First-principles data

crystal  symmetry  case  functional  remark  surface formation energy [J/m²]
(101)-oriented Mn2GeSe4 surface  I-42m  5.1 Å film  LDA  not the ground state; doubtful: it includes the strain energy of another functional's geometry  0.32
(100)-oriented SnCs2Cl4Br2 surface  I4/mmm  11.3 Å film  PET-MAD-S 1.6 (machine-learned potential)  -  0.12
(001)-oriented MgS2 surface  Pa-3  9.1 Å film  r²SCAN  -  0.49
(001)-oriented InScLa surface  P4/nmm  7.8 Å film  PET-OMAD-S (machine-learned potential)  -  0.51